DFT results

Task: estimate the DFT (r2SCAN) result for a pair made of an interstitial H atom and an O self-interstitial in HfO2 (No. 29) (charge -3, C1 symmetry, local vibrational mode: the highest of 4).
Answer: mode frequency (harmonic) 1696 cm-1, ω_harm (96-site cell, 1 k-point) 1690 cm-1 and ω_harm (defect H → D) 1210 cm-1